Simulation summary

We ran r²SCAN+U on CuNbO3F (P-1) and found that its modulus of rigidity (G) is 45 GPa and its modulus of elasticity in tension is 117 GPa.

We ran DFT (r2SCAN) on α-AlF3 (R-3c) and found that its modulus of rigidity (G) is 69 GPa and its modulus of elasticity in tension is 139 GPa.

We ran r²SCAN+rVV10 on Bi8Se9 (bismuth selenide) (R-3m) and found that its modulus of rigidity (G) is 20 GPa and its modulus of elasticity in tension is 50 GPa.

When Sc3Bi2S (Immm) is calculated with DFT (r2SCAN), the modulus of rigidity (G) is 43 GPa and the modulus of elasticity in tension is 107 GPa.

When K3CdB5O10 (P21/c) is calculated with DFT (r2SCAN), the modulus of rigidity (G) is 12 GPa and the modulus of elasticity in tension is 31 GPa.

We ran DFT (r2SCAN) on the Sr-Au-In compound Sr2Au3In2 (Cmcm) and found that its modulus of rigidity (G) is 20 GPa and its modulus of elasticity in tension is 54 GPa.

We ran DFT (r2SCAN) on Cd5SeS4 (R3m) and found that its modulus of rigidity (G) is 17 GPa and its modulus of elasticity in tension is 46 GPa.

We ran DFT (r2SCAN) on YHf4N6 (yttrium hafnium nitride) (Cmcm) and found that its modulus of rigidity (G) is 140 GPa and its modulus of elasticity in tension is 349 GPa.

When Sc4AsS3 (I4/mmm) is calculated with DFT (r2SCAN), the modulus of rigidity (G) is 61 GPa and the modulus of elasticity in tension is 153 GPa.

When Pd2GaSb (palladium gallium antimonide) (P21/c) is calculated with DFT (r2SCAN), the modulus of rigidity (G) is 37 GPa and the modulus of elasticity in tension is 100 GPa.

When LaY4Ag5 (P4/mmm) is calculated with DFT (r2SCAN), the modulus of rigidity (G) is 27 GPa and the modulus of elasticity in tension is 73 GPa.

When Pd5HgSb (palladium mercury antimonide) (P4/mmm) is calculated with r²SCAN+rVV10, the modulus of rigidity (G) is 43 GPa and the modulus of elasticity in tension is 118 GPa.

When the Hf-Nb compound HfNb3 (Immm) is calculated with DFT (r2SCAN), the modulus of rigidity (G) is 41 GPa and the modulus of elasticity in tension is 113 GPa.

We ran DFT (r2SCAN) on Rb2C2O4 (Pbam) and found that its modulus of rigidity (G) is 12 GPa and its modulus of elasticity in tension is 31 GPa.

We ran DFT (r2SCAN) on La2Pd4GaGe3 (lanthanum palladium gallium germanide) (P-4m2) and found that its modulus of rigidity (G) is 35 GPa and its modulus of elasticity in tension is 95 GPa.

We ran DFT (r2SCAN) on the Zr-Mo-In compound Zr2MoIn (Fm-3m) and found that its modulus of rigidity (G) is 37 GPa and its modulus of elasticity in tension is 101 GPa.